[GGA-PBEsol] IrPdSi2 in Pmc21: lowest optical phonon at the zone centre (negative if imaginary) = 93.03 cm⁻¹, electron-phonon coupling constant λ = 0.395, electrons' mean free path at 300 K = 5.867 nm
[optB88-vdW] PdSnSe₃ in C2/m: formation energy = -0.27 eV/atom
[rVV10] TaGaSeCl₄ in C2, -1% strain applied along the [100] axis (remark: without LO-TO splitting): highest zone-center phonon frequency = 346 cm-1
[HISS] CaCuB in P-6m2: calculated band gap = 0.00 eV